Computed values

With PET-OMAD-S (machine-learned potential), we obtain for gamma-TiAl in P4/mmm (remark: without LO-TO splitting) a highest optical phonon frequency at Γ of 304 cm⁻¹.